Crystal; Symmetry; System; Functional; Highest atom-resolved magnetic moment [μ_B]; Minimum local magnetic moment (negative if antiparallel to the largest) [μ_B]; net total of the atom-resolved magnetic moments (13-atom cell) [μ_B]
cobalt metal; P63/mmc; freestanding 1.19-nm-thick (0001)-oriented thin film, 6 atomic layers, with 9.6 N atoms/nm² adsorbed in an ordered layer on the top face; RPBE on rescaled PBEsol geometries; 1.76; -0.04; 18.61